DFT results

Compound & Space group & Theory & Result \\
\hline
ordered Sn$_{0.25}$Ge$_{0.5}$Si$_{0.25}$TeS & P2, monoclinic & r2SCAN & volume 31 Å³ per atom \\
Sc2Ni & Fd-3m & r2SCAN+rVV10 & formation energy -0.3 eV per atom \\